{"formula": "rhombohedral In1 Sb1 Se1 Zn1", "sg": "R3m", "xc": "G0W0@HSE06", "minimum direct G0W0 band gap (HSE06 starting point) [eV]": 0.35, "G0W0 offset of the lowest direct gap above the band gap (HSE06 starting point) [eV]": 0.00}